| Formula | Space group | Case | Method | Result |
|---|---|---|---|---|
| CoRuCu16 | C2/m, no. 12 | - | GGA-PBEsol | mean bond length at the Co site for 12-fold coordination 2.518 Å; mean bond length at the Ru site for 12-fold coordination 2.549 Å |
| Ir4Ni | R-3m, no. 166 | substitutional Cu on the Ni site, substitution level 1/7 | r2SCAN+rVV10 | DOS near E_F (about ±0.4 eV) 1.019 states/eV per atom |